We ran DFT-HSE06 on BaCa2MgTe4 (space group Cmcm) and found that its clamped-ion dielectric permittivity ε(∞) is 5.74, its RI is 2.40, its birefringence is 0.016, its sub-bandgap reflectance is 0.169 and its clamped-ion polarisability is 40.1 Å³ per formula unit.
When Ge$_{2}$S$_{3}$Se (space group Cm) is calculated with r2SCAN and r2SCAN+rVV10, the clamped-ion dielectric permittivity ε(∞) is 4.76, the lattice contribution to the static dielectric constant is 1.53, the RI is 2.18, the birefringence is 0.532, the sub-bandgap reflectance is 0.138 and the clamped-ion polarisability is 21.3 Å³ per formula unit.
When Sr4LaMn5O13 (space group Pm) is calculated with DFT-HSE06, the clamped-ion dielectric permittivity ε(∞) is 4.97, the RI is 2.23, the birefringence is 0.021, the sub-bandgap reflectance is 0.145 and the clamped-ion polarisability is 39.2 Å³ per formula unit.
We ran DFT-HSE06 on BO$_{6}$Y$_{3}$ (space group Cmc2$_{1}$) and found that its clamped-ion dielectric permittivity ε(∞) is 3.58, its RI is 1.89, its birefringence is 0.031, its sub-bandgap reflectance is 0.095 and its clamped-ion polarisability is 13.4 Å³ per formula unit.
When AgBaFS (space group P4/nmm) is calculated with DFT-r2SCAN, the clamped-ion dielectric permittivity ε(∞) is 4.70, the lattice contribution to the static dielectric constant is 11.2, the RI is 2.17, the birefringence is 0.233, the sub-bandgap reflectance is 0.136 and the clamped-ion polarisability is 11.1 Å³ per formula unit.
When samarium molybdenum oxide (Sm$_{2}$Mo$_{2}$O$_{7}$) (space group I4$_{1}$/a) is calculated with DFT-HSE06, the clamped-ion dielectric permittivity ε(∞) is 5.98, the RI is 2.45, the birefringence is 0.011, the sub-bandgap reflectance is 0.176 and the clamped-ion polarisability is 21.1 Å³ per formula unit.
When CsHO (space group Pnma) is calculated with DFT-HSE06, the clamped-ion dielectric permittivity ε(∞) is 2.68, the RI is 1.64, the birefringence is 0.008, the sub-bandgap reflectance is 0.058 and the clamped-ion polarisability is 4.77 Å³ per formula unit.
When barium chromium molybdenum oxide (Ba$_{2}$CrMoO$_{6}$) (space group I4/mmm) is calculated with DFT-HSE06, the clamped-ion dielectric permittivity ε(∞) is 5.45, the RI is 2.33, the birefringence is 0.027, the sub-bandgap reflectance is 0.160 and the clamped-ion polarisability is 18.4 Å³ per formula unit.
When gadolinium lutetium oxide (Gd$_{3}$Lu$_{13}$O$_{24}$) (space group C2) is calculated with DFT-HSE06, the clamped-ion dielectric permittivity ε(∞) is 3.66, the RI is 1.91, the birefringence is 0.002, the sub-bandgap reflectance is 0.098 and the clamped-ion polarisability is 63.8 Å³ per formula unit.
When Ho3PON4 (space group I4/mcm) is calculated with DFT-HSE06, the clamped-ion dielectric permittivity ε(∞) is 5.90, the RI is 2.43, the birefringence is 0.020, the sub-bandgap reflectance is 0.174 and the clamped-ion polarisability is 15.5 Å³ per formula unit.
We ran DFT-HSE06 on pyrite-type CdSe$_{2}$ (space group Pa$\bar{3}$) and found that its clamped-ion dielectric permittivity ε(∞) is 8.04, its RI is 2.84, its birefringence is 0.000, its sub-bandgap reflectance is 0.229 and its clamped-ion polarisability is 12.2 Å³ per formula unit.
When ZnTiN2 (space group P3m1) is calculated with DFT-r2SCAN, the clamped-ion dielectric permittivity ε(∞) is 10.7, the lattice contribution to the static dielectric constant is 190, the RI is 3.28, the birefringence is 0.494, the sub-bandgap reflectance is 0.283 and the clamped-ion polarisability is 7.72 Å³ per formula unit.
We ran r2SCAN+U and HSE06 on AsBiNiO$_{5}$ (space group P$\bar{1}$) and found that its clamped-ion dielectric permittivity ε(∞) is 4.12, its lattice contribution to the static dielectric constant is 8.61, its RI is 2.03, its birefringence is 0.095, its sub-bandgap reflectance is 0.116 and its clamped-ion polarisability is 12.7 Å³ per formula unit.
When AsBrCdHg (space group Pmma) is calculated with DFT-HSE06, the clamped-ion dielectric permittivity ε(∞) is 5.95, the RI is 2.44, the birefringence is 0.167, the sub-bandgap reflectance is 0.175 and the clamped-ion polarisability is 18.1 Å³ per formula unit.
When CoF$_{2}$O$_{6}$S$_{2}$ (space group P$\bar{3}$) is calculated with DFT-HSE06, the clamped-ion dielectric permittivity ε(∞) is 2.32, the RI is 1.52, the birefringence is 0.075, the sub-bandgap reflectance is 0.043 and the clamped-ion polarisability is 10.4 Å³ per formula unit.
When yttrium niobium oxide (YNbO$_{4}$) (space group P2/c) is calculated with DFT-HSE06, the clamped-ion dielectric permittivity ε(∞) is 4.30, the RI is 2.07, the birefringence is 0.077, the sub-bandgap reflectance is 0.122 and the clamped-ion polarisability is 9.17 Å³ per formula unit.